Computed values

crystal	case	functional	remark	energy of the crystal that it was cut from relative to the bulk monoclinic (P21/c) phase [meV per cation]
T-phase (P42/nmc) Hf0.5Zr0.5O2 (110) film with 6 layers of metal ions and vacuum on both sides	indexed on a 3.6 × 3.6 × 5.2 Å cell, Hf and Zr in alternate planes, with 2 H2O taken up on each face per 26 Å² cell	r2SCAN+rVV10	not checked against measurements	94.9
Pca2_1 HfO2 (101) slab in vacuum (8 cation layers)	polar axis c, with 1 × (O added as a peroxide) on each face per 36 Å² cell	LDA on r2SCAN+rVV10 geometries	not checked against measurements	48.6